Calculations on a lone osmium adatom on monolayer MoTe$_2$ with r²SCAN+rVV10 yield a shortest distance to an Te atom at the transition state of the lowest-barrier hop of 2.51 Å, a Δz from the clean surface's topmost atom, at the saddle point of the hop with the lowest activation energy of 1.78 Å, an atoms-in-molecules (AIM) charge at the saddle point of the minimum-barrier hop of -0.15 e and a magnitude of the adatom's Hirshfeld spin moment at the transition state of the lowest-barrier hop of 1.69 μ_B.